DFT results

At the rev-vdW-DF2 level, free-standing 2H-phase MoS$_2$ monolayer with one S atom replaced by CO (remark: not checked against measurements) shows a formation energy when neutral (from graphite, O2 gas and α-S) of 1.11 eV.
At the r2SCAN+rVV10 level, freestanding monolayer 2H-WSe$_2$ under 2% biaxial tension with one Se vacancy (remark: not checked against measurements) shows a neutral-state formation energy with the Se chemical potential set to elemental solid Se of 3.29 eV, a formation energy of the neutral defect under W-rich conditions of 2.49 eV and a formation energy of the neutral defect under Se-rich conditions of 3.29 eV.
At the r2SCAN+rVV10 level, Nb on W's site beside N on S's site in free-standing monolayer 2H-WS2 (remark: a lower bound, as the guest's own compounds aren't counted; not checked against measurements) shows a W-rich neutral formation energy relative to bcc Nb for Nb and gas-phase N$_2$ for N of -0.59 eV and a S-rich neutral formation energy relative to bcc Nb for Nb and gas-phase N$_2$ for N of -1.86 eV.